{"formula": "TiMo3Se2Te6", "sg": "No. 156", "case": "neutral Te-site vacancy (V_Te) (site 3 of 6), calculated in a cell of 36 atoms", "xc": "vdW-DF-C09", "density of states N(E) averaged over approximately EF ± 0.4 eV [states/eV per atom]": 0.374}
{"formula": "intermetallic Ag5Al7", "sg": "No. 10", "xc": "LDA", "density of states N(E) averaged over approximately EF ± 0.4 eV [states/eV per atom]": 0.336}
{"formula": "MnHfAs2 (manganese hafnium arsenide)", "sg": "No. 164", "case": "neutral Hf-site vacancy (V_Hf), calculated in a cell of 32 atoms", "xc": "GGA-PBEsol", "density of states N(E) averaged over approximately EF ± 0.4 eV [states/eV per atom]": 0.539, "spin polarisation near the Fermi level [%]": -1.66, "total spin magnetic moment of the cell [μ_B]": 26.19, "maximum atom-resolved spin moment [μ_B]": 3.292}
{"formula": "intermetallic Zr4IrPt7Ag4", "sg": "No. 71", "case": "dopant pair: middle", "xc": "r²SCAN", "density of states N(E) averaged over approximately EF ± 0.4 eV [states/eV per atom]": 0.359}
{"formula": "Sr2IrGa2", "sg": "C2/m", "case": "neutral Ga interstitial, 30-atom cell", "xc": "r²SCAN+SOC", "density of states N(E) averaged over approximately EF ± 0.4 eV [states/eV per atom]": 0.604}
{"formula": "intermetallic Hf2NbPd9", "sg": "No. 123", "case": "neutral antisite Nb on the Pd sublattice (Nb_Pd) (site 2 of 4), calculated in a cell of 24 atoms", "xc": "GGA-PBEsol", "density of states N(E) averaged over approximately EF ± 0.4 eV [states/eV per atom]": 0.629}
{"formula": "intermetallic BaRuIn3", "sg": "No. 166", "xc": "r²SCAN", "density of states N(E) averaged over approximately EF ± 0.4 eV [states/eV per atom]": 0.517}
{"formula": "Ba3LaSn2O9 (barium lanthanum tin oxide)", "sg": "No. 164", "case": "substitutional Al on the Sn site (Al_Sn), substitution level 1/4", "xc": "WC", "density of states N(E) averaged over approximately EF ± 0.4 eV [states/eV per atom]": 0.686}